Computed values

formula & symmetry & case & theory & result \\
\hline
V2YLaO8 & I-4m2 & at 9 GPa & HSE06 & calculated band gap Eg 4.62 eV \\
Cu3PTe4 & P-43m & - & HSE03 & density of electronic states g(E) within roughly 0.2 eV on either side of the Fermi level 0.241 states/eV per atom \\